First-principles data

Q: What does ωB97M-V/SMD//B3LYP-D4 give for the second transition state in the aqueous cleavage of the Zr-O bond of Zr(OH)3-OZr(OH)3 (a cluster model of ZrO2) by acetic acid (3 further explicit waters, etchant at 1 mol/L, a path on which the metal first binds the new group; at this point: H transfer)?
A: The Wiberg bond index of the Zr–O bond to the leaving group is 0.26, the intrinsic atomic orbital (IAO) charge on the Zr center is 1.72 e and the IAO atomic charge on the departing O atom is -0.76 e.

Task: estimate the PBEsol + non-self-consistent spin-orbit coupling on rescaled r2SCAN geometries result for a self-supporting film (orientation (110), thickness 1.12 nm) of wolfram (No. 229) (5-atomic-layer slab, ordered Cl adsorption on the top side at a coverage of 7 × 10¹⁴ atoms/cm²).
Answer: density of states at the Fermi energy per conductor atom 0.593 states/(eV atom)

Task: estimate the HSE06 hybrid DFT result for the (Y_{Al} + Hf_{Al}) complex in wurtzite aluminium nitride (No. 186) (charge 0, spin 1/2, about C1 symmetry, nucleus: Al with 4 N at 1.85 to 1.92 Å, 3.07 Å from the atom with the most spin) (remark: the isotropic part lacks core polarization).
Answer: a_iso(²⁷Al) 3.94 MHz and ²⁷Al anisotropic hyperfine constant b (A∥ = a + 2b) 5.54 MHz

Q: What does HSE06 hybrid DFT give for the (Y_{Zr} + Ta_{Zr}) complex in monoclinic zirconium(IV) oxide (charge +1, spin 1/2, about C1 symmetry, nucleus: O with 1 Ta at 1.91 Å, 1 Zr at 2.22 Å and 1 Y at 2.23 Å, 2.86 Å from the atom with the most spin)?
A: The net p-electron spin within the atom's projector augmented-wave sphere is 0.023 electrons.

Q: What does r2SCAN+rVV10 give for the reaction Zn-O + NH3 → Zn-NH2 + H-O of one molecule with one Zn-O bond in vitreous InGaZnO₄ (at one 1.97 Å bond picked for a low transition state, with the attacked Zn bonded to 5 O, and the leaving O to 2 Zn, 1 Ga and 1 In at angles of 91°, 104° and 148° to the bond) (remark: this method missed its lab check on reaction energies; a learned potential made the glass; other bonds change too; the search is unsure in glasses with a metal; the attacked bond doesn't fully break; includes a lasting rearrangement of the glass)?
A: The ΔG_rxn (25 °C, each gas at 1 bar) is 0.26 eV, the ΔG_rxn (400 °C, each gas at 1 bar) is 0.91 eV and the ΔG_rxn (900 °C, each gas at 1 bar) is 1.74 eV.

Q: What does r2SCAN meta-GGA give for tetragonal (P42/nmc) ZrO2 with Al on 6.25% of the cation sites and Cl on 3.12% of the anion sites (stress-free, one quasi-random Zr30Al2O62Cl2 cell) (remark: not checked against measurements)?
A: The shortest pseudocubic lattice parameter is 5.111 Å, the intermediate pseudo-cubic cell parameter is 5.115 Å and the pseudocubic long-axis length is 5.277 Å.

Task: estimate the r2SCAN with semicore states result for an O atom (bonded to 1 In and 2 Ga at 1.83 to 2.24 Å) in non-crystalline In–Ga–Zn oxide with [In]:[Ga]:[Zn] = 2:3:1 (pristine structure from quench run 4) (remark: such values missed their lab check; a learned potential made the glass).
Answer: ¹⁷O quadrupolar coupling constant C_Q 5.03 MHz

Task: estimate the DFT-LDA result for a periodic stack of TiO₂ and SnO₂ (101) layers sharing one rutile lattice (alternating blocks of 3 and 1 cation layers, unstressed cell, P21/c, crystallographic axes of ideal rutile) (remark: not checked against measurements; the rutile cell can't hold a distortion that may lower it; functionals disagree on whether it's polar; undoped rutile TiO2 comes out much too soft).
Answer: formal-charge ionic polarization 0.0 μC/cm2

Task: estimate the r2SCAN meta-GGA result for an O atom (of a hydroxyl; neighbours In at 2.22 Å (which has 6 O), In at 2.23 Å (6 O); H at 0.968 Å; 0.97 Å from the defect) at interstitial H (charge -1; as a hydroxyl; nearest metals In at 2.5 Å, In at 2.6 Å, In at 2.8 Å, In at 2.9 Å and In at 3.3 Å) in a-InZnO (In:Zn = 1:2) (remark: such values missed their lab check; a learned potential made the glass; metals trap two of the electrons, and in HSE06 such forms are almost never as stable as charge +1; includes a lasting rearrangement of the glass).
Answer: ¹⁷O quadrupolar coupling constant C_Q -7.12 MHz and asymmetry parameter η of the electric field gradient tensor 0.23

Q: What does B3LYP-D4/C-PCM give for the intermediate on the aqueous Br₂ oxidation pathway for the Al-P bond of the AlCl₂(H₂O)-PH₂ cluster representing AlP (3 further explicit waters, etchant at 1 mol/L, multistep oxidation; at this point: with the bond whole and no new group other than water on the metal after the oxidant has split)?
A: The Al–P distance to the leaving group is 2.585 Å.

Q: What does transition-state theory on HSE06-D3(BJ)//r2SCAN+rVV10 give for the reaction C (second layer) + Si (top layer) → C (top layer) + Si (second layer) (direct exchange between the top two layers; the two bonded atoms swap places directly, with no adatom or vacancy to help) on clean Si(001)-(2×1) surface (2.36 nm² surface cell) (remark: not checked against measurements; a bare dimer is flat rather than buckled in some state; a structure isn't fully relaxed; its electronic state is in doubt; the reference surface relaxed to a lower form; this method's largest rise lies between other states)?
A: The log10 k (k in s⁻¹) at 400 °C is -0.9, the log10 k (k in s⁻¹) at 600 °C is 2.4, the log10 k (k in s⁻¹) at 800 °C is 4.4 and the log10 k (k in s⁻¹) at 1000 °C is 5.8.

Q: What does finite-field PBEsol give for those unreacted Si-H bonds that were held in place (9 per cell) around the step SiH2CH3* → SiH* + CH4(g) (at two bonded surface atoms (Si-SiH2CH3 and Si-H)) on otherwise H-passivated (110) surface of Si (cell area 1.3 nm²) (remark: not checked against measurements; the product may have lower forms; each bond is taken as a local mode)?
A: The sum of the infrared intensities of their stretching vibrations after the step, for light polarized along the surface normal is 47 km/mol.